Q: What does derived from the Bethe-Salpeter equation (on r²SCAN's bands, from G0W0's gap), with any spin-orbit correction give for TiO(SO4) [C2/c]?
A: The first bright exciton energy with spin-orbit correction is 3.65 eV.